## wurtzite AlN with 16.7% Zn and 16.7% Hf on the cation sublattice, (0001) layer biaxially strained by +1%, one Al32Zn8Hf8N48 quasirandom cell, no configurational averaging
r2SCAN+rVV10 results
mean qB(Al): 2.50 e

## cubic rocksalt (B1) AlN with lithium and titanium substituting 2.08% and 4.17% of the cations, respectively, σ = 0, single SQS configuration, Al45Ti2LiN48
r2SCAN+rVV10 results
mean qB(Al): 2.54 e
mean qB(Li): 0.88 e
mean qB(Ti): 2.11 e
mean qB(N): -2.49 e

## rock salt AlN with Ga on 8.33% of the cation sites and La on 8.33% of the cation sites, stress-free, one quasi-random Al40Ga4La4N48 cell
r2SCAN+rVV10 results
mean qB(Al): 2.52 e
mean qB(La): 1.79 e
mean qB(Ga): 1.69 e
mean qB(N): -2.39 e

## zinc blende Al0.75Sc0.25N with compensating cation and N vacancies on 2.08% and 2.08% of their respective sites, σ = 0, single SQS configuration, Al35Sc12N47
r2SCAN+rVV10 results
mean qB(Al): 2.48 e
mean qB(Sc): 1.87 e
mean qB(N): -2.32 e

## tetragonal Hf0.5Zr0.5O2 (P42/nmc) whose cation sites are 3.12% Al and 3.12% Gd and whose O sites are 1.56% vacant for charge compensation, σ = 0, single SQS configuration, Hf15Zr15AlGdO63
r2SCAN+rVV10 results
mean qB(Al): 2.59 e
mean qB(Hf): 2.73 e
mean qB(Zr): 2.69 e
mean qB(Gd): 2.22 e
mean qB(O): -1.37 e

## Al-doped monoclinic Hf0.75Zr0.25O2 (P21/c) with Al on 6.25% of cation sites and charge-compensating vacancies on 1.56% of O sites, σ = 0, single SQS configuration, Hf23Zr7Al2O63
r2SCAN+rVV10 results
mean qB(Al): 2.59 e
mean qB(Hf): 2.72 e
mean qB(Zr): 2.68 e
mean qB(O): -1.37 e

## tetragonal P42/nmc HfO2 with Al and Mo substituting 6.25% and 3.12% of the cations, respectively, σ = 0, single SQS configuration, Hf29Al2MoO64
r2SCAN+rVV10 results
remark: the tetragonal cell is distorted, and is tetragonal only on average
mean qB(Al): 2.59 e
mean qB(Hf): 2.73 e
mean qB(Mo): 2.87 e
mean qB(O): -1.36 e

## Mg/Mo co-substituted AlN in the layered hexagonal phase, kept flat, with cation-site fractions of 6.25% and 2.08%, respectively, σ = 0, single SQS configuration, Al44Mg3MoN48
r2SCAN+rVV10 results
mean qB(Al): 2.53 e
mean qB(Mg): 1.71 e
mean qB(Mo): 2.31 e
mean qB(N): -2.47 e

## AlN with 6.25% cation-site Hf doping compensated by 2.08% cation-site vacancies in the layered-hexagonal (h-BN-type) phase, layers held planar, pinned to the wurtzite polymorph's (0001) surface mesh, biaxial in-plane strain of -1%, cation disorder from a single Al44Hf3N48 SQS
r2SCAN+rVV10 results
mean qB(Al): 2.52 e
mean qB(Hf): 2.33 e
mean qB(N): -2.46 e

## rocksalt (RS) Al0.67Sc0.33N supercell with substitutional doping of 8.33 Zn per 100 cations and 8.33 O per 100 anions, σ = 0, single SQS configuration, Al28Sc16Zn4N44O4
r2SCAN+rVV10 results
mean qB(Al): 2.52 e
mean qB(Sc): 1.90 e
mean qB(Zn): 1.16 e
mean qB(N): -2.26 e
mean qB(O): -1.62 e

## rock salt AlN with B on 8.33% of the cation sites and La on 8.33% of the cation sites, stress-free, one quasi-random Al40B4La4N48 cell
r2SCAN+rVV10 results
mean qB(Al): 2.52 e
mean qB(La): 1.82 e
mean qB(B): 2.22 e
mean qB(N): -2.44 e

## orthorhombic antipolar Hf0.5Zr0.5O2 (space group No. 61, Pbca) containing aluminum on 12.5% and molybdenum on 6.25% of its cation sites, σ = 0, single SQS configuration, Hf13Zr13Al4Mo2O64
r2SCAN+rVV10 results
mean qB(Al): 2.59 e
mean qB(Hf): 2.73 e
mean qB(Zr): 2.68 e
mean qB(Mo): 2.84 e
mean qB(O): -1.35 e